Computed values

Q: What does PBEsol on HSE06 geometries give for a Na dopant on an Al site ($\mathrm{Na_{Al}}$) in aluminium nitride (charge 0, spin 1, about Cs symmetry, nucleus: Al with 4 N at 1.87 to 1.91 Å, 1.91 Å from the atom with the most spin, mean of 2 alike) (remark: the isotropic part lacks core polarization)?
A: The isotropic ²⁷Al HFCC is -8.86 MHz and the ²⁷Al anisotropic hyperfine constant b (A∥ = a + 2b) is 0.39 MHz.

Task: estimate the PBEsol on HSE06 geometries result for a N–N defect pair ($\mathrm{N_{O}}$–$\mathrm{N_{O}}$) in theta-aluminum(III) oxide (charge -1, spin 1/2, on the O site with 3 Al at a mean 1.79 Å and the O site with 3 Al at a mean 1.79 Å, about C2h symmetry, nucleus: Al with 1 N at 1.85 Å and 5 O at 1.90 to 2.05 Å, 1.85 Å from the atom with the most spin, mean of 2 alike) (remark: this charge is never the stable one; the isotropic part lacks core polarization).
Answer: isotropic ²⁷Al HFCC -17.5 MHz and ²⁷Al anisotropic hyperfine constant b (A∥ = a + 2b) -0.78 MHz